Calculated properties

beta-Ga$_2$O$_3$ (C2/m, no. 12), Ir$_{Ga}$, RTA solution at 300 K for 1 × 10²⁰ charge-neutral defects per cm³ on octahedral gallium sites
functional: HSE06 (partly with r2SCAN force constants) + T-matrix and Boltzmann transport
remark: the same calculation in r2SCAN missed its lab check
phonon frequency at 50% cumulative lattice thermal conductivity: 2.2 THz
mean free path below which phonons carry 50% of the heat: 68 nm

zinc-blende AlSb, O$_{i}$, neutral defects, 1 × 10²⁰ cm⁻³, 300 K, RTA
functional: r2SCAN + T-matrix and Boltzmann transport
remark: this method missed its lab check; rough, as an atom is too loosely held to be harmonic
phonon frequency at 50% cumulative lattice thermal conductivity: 1.5 THz
mean free path below which phonons carry 50% of the heat: 160 nm

zinc-blende BN, Si$_{i}$, charge state +2, free-carrier scattering neglected, defect concentration 1 × 10²⁰ cm⁻³, T = 300 K, RTA
functional: HSE06 (partly with r2SCAN force constants) + T-matrix and Boltzmann transport
remark: the same calculation in r2SCAN missed its lab check on dopants that give free carriers; the defect's scattering is probably a little low; from a small supercell, whose images affect the defect strongly
phonon frequency at 50% cumulative lattice thermal conductivity: 9.9 THz
mean free path below which phonons carry 50% of the heat: 71 nm

monoclinic ZrO$_2$ (P2$_1$/c, no. 14), H$_{O}$, threefold-coordinated O site, -1 charge state, free-carrier scattering neglected, defect concentration 1×10²⁰ cm⁻³, T = 300 K, RTA
functional: r2SCAN + T-matrix and Boltzmann transport
remark: this method missed its lab check on dopants that give free carriers; the defect's scattering is probably a little low; the change in the bonds probably reaches beyond the atoms calculated; the host's anharmonic force constants fit less well than usual; sensitive to a small gap between the defect's levels
phonon frequency at 50% cumulative lattice thermal conductivity: 2.7 THz
mean free path below which phonons carry 50% of the heat: 24 nm

diamond (C), Mg$_{C}$, charge state 0, 2 unpaired spins, defect concentration 1e20 cm⁻³, at 300 K in the relaxation time approximation
functional: r2SCAN + T-matrix and Boltzmann transport
remark: this method missed its lab check; leaves out scattering by the defect's spin or reorientation; rough, as its spin state depends on the k-points; rough, as a distortion around the defect is nearly unstable; sensitive to a small gap between the defect's levels
phonon frequency at 50% cumulative lattice thermal conductivity: 14 THz
mean free path below which phonons carry 50% of the heat: 62 nm

wurtzite ZnO, Sr$_{Zn}$, neutral defects, 1 × 10²⁰ cm⁻³, 300 K, RTA
functional: HSE06 (partly with r2SCAN force constants) + T-matrix and Boltzmann transport
remark: the same calculation in r2SCAN missed its lab check
phonon frequency at 50% cumulative lattice thermal conductivity: 2.1 THz
mean free path below which phonons carry 50% of the heat: 85 nm

ZnTe (F-43m), Si on Zn's site, neutral, Si relaxed off the site, like an interstitial beside a vacancy, 1e20 defects/cm³, 300 K, relaxation-time approximation
functional: PBEsol (partly with r2SCAN force constants) + T-matrix and Boltzmann transport
remark: the same calculation in r2SCAN missed its lab check
phonon frequency at 50% cumulative lattice thermal conductivity: 0.81 THz
mean free path below which phonons carry 50% of the heat: 400 nm

α-BeO, As$_{i}$, charge state +3, free-carrier scattering neglected, defect concentration 1 × 10²⁰ cm⁻³, T = 300 K, RTA
functional: r2SCAN + T-matrix and Boltzmann transport
remark: this method missed its lab check on dopants that give free carriers; the defect's scattering is probably a little low
phonon frequency at 50% cumulative lattice thermal conductivity: 8.4 THz
mean free path below which phonons carry 50% of the heat: 23 nm

β-Si$_3$N$_4$ (P6$_3$/m, no. 176), P$_{Si}$, charge state -3, off-site P (interstitial–vacancy-like), free-carrier scattering neglected, defect concentration 1×10²⁰ cm⁻³, 300 K, RTA
functional: HSE06 (partly with r2SCAN force constants) + T-matrix and Boltzmann transport
remark: the same calculation in r2SCAN missed its lab check on dopants that give free carriers; the defect's scattering is probably a little low; may not be converged in the phonon mesh; this method makes the pure crystal's conductivity far too high
phonon frequency at 50% cumulative lattice thermal conductivity: 2.7 THz
mean free path below which phonons carry 50% of the heat: 500 nm

cubic AlAs, Ta$_{Al}$, charge state +2, free-carrier scattering neglected, defect concentration 1 × 10²⁰ cm⁻³, T = 300 K, RTA
functional: r2SCAN + T-matrix and Boltzmann transport
remark: this method missed its lab check on dopants that give free carriers; the defect's scattering is probably a little low
phonon frequency at 50% cumulative lattice thermal conductivity: 1.6 THz
mean free path below which phonons carry 50% of the heat: 81 nm

4H-SiC (P6$_3$mc, no. 186), Rh$_{C}$, 4H polytype, C k site, charge state -1, Rh relaxed off-site, free-carrier scattering neglected, defect concentration 1×10²⁰ cm⁻³, T = 300 K, RTA
functional: HSE06 (partly with r2SCAN force constants) + T-matrix and Boltzmann transport
remark: the same calculation in r2SCAN missed its lab check on dopants that give free carriers; the defect's scattering is probably a little low; from a small supercell, whose images affect the defect strongly
phonon frequency at 50% cumulative lattice thermal conductivity: 2.4 THz
mean free path below which phonons carry 50% of the heat: 1400 nm

diamond-cubic Ge (Fd-3m, no. 227), Nb$_{Ge}$, charge state +1, off-site Nb (interstitial–vacancy-like), free-carrier scattering neglected, defect concentration 1×10²⁰ cm⁻³, 300 K, RTA
functional: r2SCAN + T-matrix and Boltzmann transport
remark: this method missed its lab check on dopants that give free carriers; rough, as its electronic state depends on the k-points
phonon frequency at 50% cumulative lattice thermal conductivity: 0.85 THz
mean free path below which phonons carry 50% of the heat: 1500 nm

c-BP, Ta$_{i}$, charge state +1, free-carrier scattering neglected, defect concentration 1 × 10²⁰ cm⁻³, T = 300 K, RTA
functional: HSE06 (partly with r2SCAN force constants) + T-matrix and Boltzmann transport
remark: the same calculation in r2SCAN missed its lab check on dopants that give free carriers; from a small supercell, whose images affect the defect strongly
phonon frequency at 50% cumulative lattice thermal conductivity: 2.6 THz
mean free path below which phonons carry 50% of the heat: 120 nm